Compound & Case & Theory & Remark & Result \\
\hline
dication [Zr(C₂H₄NO₂)(C₂H₅NO₂)(OH)(H₂O)₃]²⁺ in water & pentagonal bipyramidal, singlet, ligand bound by 1 amine N and 2 carboxyl O, protonated at amine N; ligand, in any protonation state: glycinate & B3LYP-D4/C-PCM with no outer waters & - & shortest zirconium–carboxyl oxygen bond length 2.120 Å; maximum Zr–O(carboxyl) bond distance 2.171 Å; d(Zr–N_amine) 2.350 Å; r(Zr-OH) 1.930 Å; d_min(Zr–OH2) 2.258 Å; maximum Zr–O(water) bond length 2.322 Å \\
Σ83 (735)[11-2] symmetric tilt grain boundary in rock-salt ZrN & - & RPBE & not checked against measurements & ideal work of separation 2.18 J/m^2 \\
HfO₂ in the orthorhombic Pbcn structure with 6.25% Sn substitution on the cation sublattice & clamped to the polar phase's (001) plane at 0% biaxial strain, in its own lowest orientation, one quasi-random Hf30Sn2O64 cell & r2SCAN & not checked against measurements & smallest pseudocubic lattice constant 5.027 Å; intermediate edge length of the pseudocubic cell 5.255 Å; length of the longest pseudocubic cell edge 5.631 Å \\
fourth transition state in the aqueous cleavage of the Si-O bond of SiF-O at a corner of the prism Si6O9, on the edge between its two triangles, whose other corners bear H (a cluster model of SiO2) by water & 3 further explicit waters, in pure water, associative path; at this point: Si-O breaks & ωB97M-V/SMD//B3LYP-D4 & - & Wiberg bond order (WBO) of the silicon–oxygen bond to the leaving group 0.28; net atomic charge of the silicon centre from intrinsic atomic orbitals 1.94 e; partial charge on the leaving oxygen from intrinsic atomic orbital analysis -0.86 e \\